DFT results

| formula | system | method | remark | log10 of the desorption rate constant in s⁻¹ (200 °C) | log10 of the desorption rate constant in s⁻¹ (300 °C) | log10 of the desorption rate constant in s⁻¹ (400 °C) |
|---|---|---|---|---|---|---|
| HCl(ads) on the mixed Ni–Si termination of NiSi(010) (unit cell edges b < a < c) | - | detailed balance with unit sticking on r2SCAN+rVV10//rev-vdW-DF2 | the same calculation in rev-vdW-DF2 missed its lab check on binding energies | 11.2 | 11.6 | 11.9 |
| BH3 on Ni(111) | - | detailed balance with unit sticking on RPBE//rev-vdW-DF2 | the same calculation in rev-vdW-DF2 missed its lab check on binding energies | -0.7 | 2.3 | 4.4 |
| CH3CH2CH3 on Mo(111) | - | detailed balance with unit sticking on rev-vdW-DF2 | this method missed its lab check on binding energies | 11.5 | 12.1 | 12.5 |
| Ir(EtCp)(chd) adsorbed on Ir(111) | chd: 1,3-cyclohexadiene | detailed balance with unit sticking on rev-vdW-DF2 | this method missed its lab check on binding energies | 5.0 | 7.3 | 9.0 |
| SiF4 on Si-terminated C54-TiSi2(111) | - | detailed balance with unit sticking on r2SCAN+rVV10//rev-vdW-DF2 | the same calculation in rev-vdW-DF2 missed its lab check on binding energies | 12.9 | 13.1 | 13.2 |
| MoO2 on Si-terminated tetragonal MoSi2(112) | - | detailed balance with unit sticking on optB88-vdW//rev-vdW-DF2 | the same calculation in rev-vdW-DF2 missed its lab check on binding energies | -44.2 | -33.3 | -25.7 |
| SiHCl3 on Ru(0001) | - | detailed balance with unit sticking on optB88-vdW//rev-vdW-DF2 | the same calculation in rev-vdW-DF2 missed its lab check on binding energies; some starts fell apart, so it may be short-lived | 10.4 | 11.4 | 12.0 |
| Al/Rh-terminated RhAl(110) with adsorbed AlCl3 | - | detailed balance with unit sticking on rev-vdW-DF2 | this method missed its lab check on binding energies | -3.5 | -0.1 | 2.3 |
| SiH3CH3/NbSi2(10-12) (Si-terminated) | - | detailed balance with unit sticking on rev-vdW-DF2 | this method missed its lab check on binding energies | 7.8 | 9.3 | 10.4 |
| HCHO on Al-terminated gamma-TiAl(110) | - | detailed balance with unit sticking on r2SCAN+rVV10//rev-vdW-DF2 | the same calculation in rev-vdW-DF2 missed its lab check on binding energies; the slab's lower magnetic state isn't used | -5.8 | -1.8 | 1.0 |
| CH3CH(CH3)NC(CH3)NC(CH3)CH3 on Cu(111) | - | detailed balance with unit sticking on r2SCAN+rVV10//rev-vdW-DF2 | the same calculation in rev-vdW-DF2 missed its lab check on binding energies | 3.9 | 6.7 | 8.6 |
| CH3C(CH2)NC(CH3)NCCH2 on Ni-terminated δ-Ni2Si(100), axes b < a < c | - | detailed balance with unit sticking on optB88-vdW//rev-vdW-DF2 | the same calculation in rev-vdW-DF2 missed its lab check on binding energies | -14.4 | -8.1 | -3.7 |
| CH3Cl adsorbed on Ru/Si-terminated CsCl-type RuSi(110) | - | detailed balance with unit sticking on optB88-vdW//rev-vdW-DF2 | the same calculation in rev-vdW-DF2 missed its lab check on binding energies | 10.5 | 11.2 | 11.7 |
| Al(Me-amd)I2/NiAl(110) (Al/Ni termination) | Me-amd: N,N'-dimethylacetamidinate | detailed balance with unit sticking on rev-vdW-DF2 | this method missed its lab check on binding energies; some starts fell apart, so it may be short-lived | 2.8 | 5.9 | 8.0 |
| Al(Me-amd)Cl2/Al3Sc(111) (Al/Sc termination) | Me-amd: N,N'-dimethylacetamidinate | detailed balance with unit sticking on r2SCAN+rVV10//rev-vdW-DF2 | the same calculation in rev-vdW-DF2 missed its lab check on binding energies; a pose with a barely broken bond is lower; some starts fell apart, so it may be short-lived | 4.2 | 6.8 | 8.5 |
| Al(CH3)3 adsorbed on Al/Co-terminated CoAl(110) | - | detailed balance with unit sticking on r2SCAN+rVV10//rev-vdW-DF2 | the same calculation in rev-vdW-DF2 missed its lab check on binding energies; some starts fell apart, so it may be short-lived; the slab's lower magnetic state isn't used | 1.2 | 4.2 | 6.3 |
| PH3/β-Mo2N(001) (mixed Mo/N termination) | - | detailed balance with unit sticking on rev-vdW-DF2 | this method missed its lab check on binding energies | 2.7 | 4.8 | 6.3 |
| SiBrI3/TaSi2(10-12) (Si-terminated) | - | detailed balance with unit sticking on rev-vdW-DF2 | this method missed its lab check on binding energies; some starts fell apart, so it may be short-lived | 9.9 | 11.1 | 11.9 |
| WF5 on Si-terminated tetragonal WSi2(112) | - | detailed balance with unit sticking on optB88-vdW//rev-vdW-DF2 | the same calculation in rev-vdW-DF2 missed its lab check on binding energies; some starts fell apart, so it may be short-lived | -7.2 | -2.7 | 0.4 |
| SiH2Cl2 adsorbed on Co/Si-terminated CoSi2(110) | - | detailed balance with unit sticking on optB88-vdW//rev-vdW-DF2 | the same calculation in rev-vdW-DF2 missed its lab check on binding energies; some starts fell apart, so it may be short-lived | 11.2 | 11.9 | 12.4 |
| cyclo-[CH(CH2CH3)CH2CH2CH2CH2] on Al-terminated RuAl(100) | - | detailed balance with unit sticking on optB88-vdW//rev-vdW-DF2 | the same calculation in rev-vdW-DF2 missed its lab check on binding energies | 9.8 | 11.0 | 11.7 |
| AlH2Cl adspecies on the Al termination of CuAl2(001) (theta phase) | - | detailed balance with unit sticking on r2SCAN+rVV10//rev-vdW-DF2 | the same calculation in rev-vdW-DF2 missed its lab check on binding energies | -4.4 | -0.8 | 1.8 |
| Rh(cod)Cp adsorbed on Rh(111) | cod: 1,5-cyclooctadiene | detailed balance with unit sticking on rev-vdW-DF2 | this method missed its lab check on binding energies | 1.6 | 4.4 | 6.3 |
| PH3 adsorbed on Co/Si-terminated CoSi(100) | - | detailed balance with unit sticking on rev-vdW-DF2 | this method missed its lab check on binding energies | -0.6 | 2.2 | 4.2 |
| SiClI3 adsorbed on Si-terminated HfSi(210) (axes b < c < a) | - | detailed balance with unit sticking on r2SCAN+rVV10//rev-vdW-DF2 | the same calculation in rev-vdW-DF2 missed its lab check on binding energies; an adsorbate has partly split; a pose with a barely broken bond is lower; some starts fell apart, so it may be short-lived | -12.9 | -7.8 | -4.2 |
| Ir(EtCp)(cod) adsorbed on Al/Ir-terminated IrAl(110) | cod: 1,5-cyclooctadiene | detailed balance with unit sticking on optB88-vdW//rev-vdW-DF2 | the same calculation in rev-vdW-DF2 missed its lab check on binding energies | 6.1 | 8.2 | 9.6 |
| CH3Cl adsorbed on Si-terminated ZrSi2(021) (axes c < a < b) | - | detailed balance with unit sticking on optB88-vdW//rev-vdW-DF2 | the same calculation in rev-vdW-DF2 missed its lab check on binding energies | 10.7 | 11.4 | 11.9 |
| TaI3 adsorbed on Al-terminated Al3Ta(110) | - | detailed balance with unit sticking on rev-vdW-DF2 | this method missed its lab check on binding energies | -30.9 | -22.3 | -16.3 |